{"formula": "AgCuIn2Se2S2", "sg": "P1", "xc": "GGA-PBEsol", "remark": "doubtful: the gap is so narrow that the bands may be crossed or inverted", "computed band gap [eV]": 0.0}
{"formula": "tetragonal Al₆GaBN₈", "sg": "P-4m2, #115", "xc": "M06-HF", "computed band gap [eV]": 10.0}
{"formula": "hexagonal NiTiAs", "sg": "P6₃/mmc, #194", "xc": "GGA-PBEsol", "computed band gap [eV]": 0.0}
{"formula": "CsRbK2Cd4As4", "sg": "C2/m", "case": "-1.2% uniaxial strain along [001]", "xc": "DFT-LDA", "computed band gap [eV]": 0.0}
{"formula": "tetragonal BeCaSi₂As₄", "sg": "I-4, #82", "xc": "B1WC", "computed band gap [eV]": 1.6}
{"formula": "M-type TaLuO₄", "sg": "C2/c, #15", "xc": "HISS", "computed band gap [eV]": 6.6}
{"formula": "Pt3Al", "sg": "Pm-3m", "xc": "HISS+SOC", "computed band gap [eV]": 0.0}
{"formula": "monoclinic ordered MgCl₀.₅I₁.₅", "sg": "Pm, #6", "xc": "CAM-B3LYP", "computed band gap [eV]": 7.2}